Computed values

r²SCAN predicts that palladium silicide (Pd4Si) [#65] has a mean Bader basin volume (Pd) of 16.6 Å³ and a mean Bader basin volume (Si) of 9.4 Å³.
r²SCAN gives tantalum cobalt phosphide (TaCoP) [#11] a mean Bader basin volume (Ta) of 12.6 Å³, a mean Bader basin volume (Co) of 10.5 Å³ and a mean Bader basin volume (P) of 14.4 Å³.
r²SCAN gives hafnium tin nitride (Hf2SnN) [#160] a mean Bader basin volume (Hf) of 14.5 Å³, a mean Bader basin volume (Sn) of 25.5 Å³ and a mean Bader basin volume (N) of 11.9 Å³.
r²SCAN gives intermetallic Ba2Au12Al7 [#174] a mean Bader basin volume (Ba) of 23.9 Å³, a mean Bader basin volume (Au) of 25.1 Å³ and a mean Bader basin volume (Al) of 8.2 Å³.
r2SCAN+rVV10 predicts that C13H16N2O3 [#2] has a mean Bader basin volume (C) of 9.5 Å³, a mean Bader basin volume (H) of 5.0 Å³, a mean Bader basin volume (O) of 17.7 Å³ and a mean Bader basin volume (N) of 13.2 Å³.
r2SCAN+U gives pyrochlore Lu2Mn2O7 a mean Bader basin volume (Lu) of 11.4 Å³, a mean Bader basin volume (Mn) of 6.8 Å³ and a mean Bader basin volume (O) of 11.7 Å³.
r2SCAN+U gives CaFe2O2(AsO4)2 [#12] a mean Bader basin volume (Ca) of 12.5 Å³, a mean Bader basin volume (Fe) of 7.0 Å³, a mean Bader basin volume (As) of 7.7 Å³ and a mean Bader basin volume (O) of 14.1 Å³.
r²SCAN predicts that intermetallic Rh3Ir2Pt3 [#71] has a mean Bader basin volume (Rh) of 13.3 Å³, a mean Bader basin volume (Ir) of 14.5 Å³ and a mean Bader basin volume (Pt) of 15.4 Å³.
r2SCAN+rVV10 predicts that sodium scandium thorium telluride (Na2Sc2ThTe6) [#12] has a mean Bader basin volume (Na) of 10.0 Å³, a mean Bader basin volume (Sc) of 12.0 Å³, a mean Bader basin volume (Th) of 23.5 Å³ and a mean Bader basin volume (Te) of 47.5 Å³.
r2SCAN+rVV10 gives C9H8O2S [#4] a mean Bader basin volume (C) of 12.1 Å³, a mean Bader basin volume (H) of 5.8 Å³, a mean Bader basin volume (O) of 17.8 Å³ and a mean Bader basin volume (S) of 6.8 Å³.
r²SCAN gives intermetallic MgCoGa2 [#14] a mean Bader basin volume (Mg) of 6.0 Å³, a mean Bader basin volume (Co) of 17.4 Å³ and a mean Bader basin volume (Ga) of 18.0 Å³.
r²SCAN gives intermetallic LaNiSn3 [#107] a mean Bader basin volume (La) of 24.4 Å³, a mean Bader basin volume (Ni) of 16.5 Å³ and a mean Bader basin volume (Sn) of 26.5 Å³.
r²SCAN predicts that intermetallic Ba3Cu2In9 [#71] has a mean Bader basin volume (Ba) of 27.9 Å³, a mean Bader basin volume (Cu) of 20.8 Å³ and a mean Bader basin volume (In) of 28.8 Å³.
r2SCAN+rVV10 gives C2H12F6N2O6P2U2 [#2] a mean Bader basin volume (F) of 14.1 Å³.
r²SCAN gives intermetallic V2CrPd [#123] a mean Bader basin volume (V) of 11.2 Å³, a mean Bader basin volume (Cr) of 13.7 Å³ and a mean Bader basin volume (Pd) of 18.8 Å³.
r²SCAN predicts that cesium hafnium molybdenum oxide (Cs2HfMo3O12) [#15] has a mean Bader basin volume (Cs) of 36.9 Å³, a mean Bader basin volume (Hf) of 10.0 Å³, a mean Bader basin volume (Mo) of 11.0 Å³ and a mean Bader basin volume (O) of 18.1 Å³.
r²SCAN predicts that Pt6ZnIn [P4/mmm] has a mean Bader basin volume (Pt) of 16.9 Å³, a mean Bader basin volume (Zn) of 9.8 Å³ and a mean Bader basin volume (In) of 12.6 Å³.
r²SCAN predicts that yttrium indium chromium sulfide (YIn2CrS6) [#146] has a mean Bader basin volume (Y) of 14.4 Å³, a mean Bader basin volume (In) of 16.0 Å³, a mean Bader basin volume (Cr) of 10.0 Å³ and a mean Bader basin volume (S) of 26.8 Å³.
r²SCAN predicts that intermetallic MnPd4Au [#65] has a mean Bader basin volume (Mn) of 10.7 Å³, a mean Bader basin volume (Pd) of 15.7 Å³ and a mean Bader basin volume (Au) of 18.2 Å³.
r²SCAN gives intermetallic SrZrRh [#129] a mean Bader basin volume (Sr) of 23.6 Å³, a mean Bader basin volume (Zr) of 17.5 Å³ and a mean Bader basin volume (Rh) of 39.9 Å³.
r²SCAN gives intermetallic CaIr4Zn8 [#139] a mean Bader basin volume (Ca) of 12.8 Å³, a mean Bader basin volume (Ir) of 20.8 Å³ and a mean Bader basin volume (Zn) of 13.5 Å³.
r²SCAN predicts that Hf(Se2O5)(SeO4) [Cc] has a mean Bader basin volume (Hf) of 10.1 Å³, a mean Bader basin volume (Se) of 13.1 Å³ and a mean Bader basin volume (O) of 16.6 Å³.
r²SCAN gives calcium lanthanum gallium germanide (CaLaGaGe) [#38] a mean Bader basin volume (Ca) of 15.6 Å³, a mean Bader basin volume (La) of 26.3 Å³, a mean Bader basin volume (Ga) of 31.7 Å³ and a mean Bader basin volume (Ge) of 32.4 Å³.
r²SCAN gives calcium ruthenium germanide (CaRu2Ge2) [#139] a mean Bader basin volume (Ca) of 13.5 Å³, a mean Bader basin volume (Ru) of 20.1 Å³ and a mean Bader basin volume (Ge) of 18.2 Å³.
r2SCAN+U gives potassium thorium uranium oxide (K3ThU2O9) [#156] a mean Bader basin volume (K) of 19.0 Å³, a mean Bader basin volume (Th) of 18.0 Å³, a mean Bader basin volume (U) of 14.8 Å³ and a mean Bader basin volume (O) of 16.1 Å³.
r²SCAN predicts that intermetallic UNi4Al [#216] has a mean Bader basin volume (U) of 18.8 Å³, a mean Bader basin volume (Ni) of 12.6 Å³ and a mean Bader basin volume (Al) of 11.0 Å³.
r2SCAN+U gives cerium gallium oxide (CeGaO3) [#62] a mean Bader basin volume (Ce) of 16.6 Å³, a mean Bader basin volume (Ga) of 6.7 Å³ and a mean Bader basin volume (O) of 11.7 Å³.
r²SCAN gives sodium strontium manganese hydride (NaSrMnH6) [#216] a mean Bader basin volume (Na) of 9.5 Å³, a mean Bader basin volume (Sr) of 18.4 Å³, a mean Bader basin volume (Mn) of 11.1 Å³ and a mean Bader basin volume (H) of 10.4 Å³.
r2SCAN+rVV10 predicts that C17H13F5N2O2 [#2] has a mean Bader basin volume (C) of 8.7 Å³, a mean Bader basin volume (H) of 5.6 Å³, a mean Bader basin volume (O) of 17.3 Å³, a mean Bader basin volume (N) of 13.6 Å³ and a mean Bader basin volume (F) of 14.9 Å³.
r²SCAN predicts that strontium americium oxide (Sr2AmO4) [#55] has a mean Bader basin volume (Sr) of 16.9 Å³, a mean Bader basin volume (Am) of 16.3 Å³ and a mean Bader basin volume (O) of 15.6 Å³.
r²SCAN predicts that intermetallic Ta2MnRu [#225] has a mean Bader basin volume (Ta) of 13.9 Å³, a mean Bader basin volume (Mn) of 13.4 Å³ and a mean Bader basin volume (Ru) of 18.6 Å³.
r2SCAN+rVV10 gives Rb3VO2S2 [#42] a mean Bader basin volume (Rb) of 27.9 Å³, a mean Bader basin volume (V) of 8.8 Å³, a mean Bader basin volume (O) of 20.3 Å³ and a mean Bader basin volume (S) of 36.7 Å³.